* Sr₆Sc₂Al₄O₁₅ [C2, monoclinic], Hᵢ center, defect formation energy minimized over growth conditions: r2SCAN with HSE06 band edges ΔEf(q = +1) with the Fermi energy at the VBM -2.08 eV, ΔEf(q = -1) with the Fermi energy at the VBM 5.00 eV
* ordered In₀.₇₅Ga₀.₂₅P [P4̄3m, cubic], V_{Ga} center, defect formation energy minimized over growth conditions: r2SCAN with HSE06 band edges ΔEf(q = +3) with the Fermi energy at the VBM 1.35 eV, ΔEf(q = +2) with the Fermi energy at the VBM 1.83 eV, ΔEf(q = +1) with the Fermi energy at the VBM 1.80 eV, ΔEf(q = 0) with the Fermi energy at the VBM 2.97 eV, ΔEf(q = -1) with the Fermi energy at the VBM 4.27 eV, ΔEf(q = -2) with the Fermi energy at the VBM 5.07 eV
* BaTeS₃ [Pnma, orthorhombic], N_{S} center, Wyckoff position 8d at (0.12, 0.51, 0.84), chemical potential limit that minimizes the defect formation energy: r2SCAN+rVV10 with HSE06 band edges ΔEf(q = +3) with the Fermi energy at the VBM 2.00 eV, ΔEf(q = +2) with the Fermi energy at the VBM 2.13 eV, ΔEf(q = 0) with the Fermi energy at the VBM 3.75 eV, ΔEf(q = -1) with the Fermi energy at the VBM 4.83 eV
* Mg3Te2Se [Cc], I on Te's site, site 4a at 0.39 0.25 0.64, in the growth that favours it most: r2SCAN+rVV10 with HSE06 band edges ΔEf(q = +1) with the Fermi energy at the VBM -1.64 eV, ΔEf(q = 0) with the Fermi energy at the VBM 1.51 eV, ΔEf(q = -1) with the Fermi energy at the VBM 4.77 eV
* CuPt-ordered GaAs₀.₅P₀.₅, O_{As} center, defect formation energy minimized over growth conditions: r2SCAN with HSE06 band edges (remark: further charges may be stable) ΔEf(q = +1) with the Fermi energy at the VBM 1.44 eV, ΔEf(q = 0) with the Fermi energy at the VBM 2.53 eV, ΔEf(q = -1) with the Fermi energy at the VBM 3.47 eV, ΔEf(q = -2) with the Fermi energy at the VBM 5.59 eV, ΔEf(q = -3) with the Fermi energy at the VBM 7.33 eV
* Rh2O3(II)-type Ga₂O₃, Sn_{Ga} center, defect formation energy minimized over growth conditions: r2SCAN with HSE06 band edges ΔEf(q = +1) with the Fermi energy at the VBM -2.12 eV, ΔEf(q = 0) with the Fermi energy at the VBM 2.17 eV
* Sr4BiI5 [C2/m], I vacancy, site 4i at 0.33 0 0.65, in the growth that favours it most: r2SCAN+rVV10 with HSE06 band edges ΔEf(q = +1) with the Fermi energy at the VBM -0.34 eV, ΔEf(q = 0) with the Fermi energy at the VBM 0.74 eV, ΔEf(q = -1) with the Fermi energy at the VBM 2.94 eV
* MoO3 [Pna21], N on O's site, site 4a at 0.25 0.27 0.04, in the growth that favours it most: r2SCAN with HSE06 band edges ΔEf(q = +3) with the Fermi energy at the VBM -1.21 eV, ΔEf(q = +2) with the Fermi energy at the VBM 0.40 eV, ΔEf(q = 0) with the Fermi energy at the VBM 4.49 eV, ΔEf(q = -1) with the Fermi energy at the VBM 5.96 eV
* Hg₂CdZnS₄ [I4̄2m, tetragonal], Li_{Zn} center, defect formation energy minimized over growth conditions: r2SCAN with HSE06 band edges ΔEf(q = +1) with the Fermi energy at the VBM 0.47 eV, ΔEf(q = -1) with the Fermi energy at the VBM 1.10 eV
* Sn3O4 [P21/c], Cl on O's site, site 4e at 0.23 0.68 0.5, in the growth that favours it most: r2SCAN+rVV10 with HSE06 band edges ΔEf(q = +1) with the Fermi energy at the VBM -0.01 eV, ΔEf(q = 0) with the Fermi energy at the VBM 2.08 eV, ΔEf(q = -1) with the Fermi energy at the VBM 4.46 eV
* kesterite Cu₂ZnGeS₄, Zn_{Ge} center, defect formation energy minimized over growth conditions: r2SCAN with HSE06 band edges ΔEf(q = 0) with the Fermi energy at the VBM 2.40 eV, ΔEf(q = -1) with the Fermi energy at the VBM 2.50 eV, ΔEf(q = -2) with the Fermi energy at the VBM 3.01 eV
* Ag₂MgGeS₄ [I4̄, tetragonal], N_{S} center, defect formation energy minimized over growth conditions: r2SCAN with HSE06 band edges ΔEf(q = +2) with the Fermi energy at the VBM 3.45 eV, ΔEf(q = +1) with the Fermi energy at the VBM 3.78 eV, ΔEf(q = 0) with the Fermi energy at the VBM 3.20 eV, ΔEf(q = -1) with the Fermi energy at the VBM 4.12 eV
* CdZn3Se4 [P-4m2], interstitial Zn, in the growth that favours it most: r2SCAN+rVV10 with HSE06 band edges (remark: further charges may be stable) ΔEf(q = +2) with the Fermi energy at the VBM -0.61 eV, ΔEf(q = +1) with the Fermi energy at the VBM 1.18 eV, ΔEf(q = 0) with the Fermi energy at the VBM 2.86 eV
* sellaite (MgF₂), Al_{Mg} center, defect formation energy minimized over growth conditions: r2SCAN with HSE06 band edges (remark: further charges may be stable) ΔEf(q = +1) with the Fermi energy at the VBM -6.17 eV, ΔEf(q = -1) with the Fermi energy at the VBM 12.31 eV
* SrLa₂S₂F₄ [I4/mmm, tetragonal], V_{S} center, defect formation energy minimized over growth conditions: r2SCAN with HSE06 band edges (remark: further charges may be stable) ΔEf(q = +2) with the Fermi energy at the VBM -3.63 eV, ΔEf(q = +1) with the Fermi energy at the VBM -1.52 eV
* 4H-Ge, N_{Ge} center, Wyckoff 4f, x = 1/3, y = 2/3, z = 0.16, chemical potentials most favourable to this defect: r2SCAN with HSE06 band edges ΔEf(q = +1) with the Fermi energy at the VBM 3.35 eV, ΔEf(q = -1) with the Fermi energy at the VBM 3.63 eV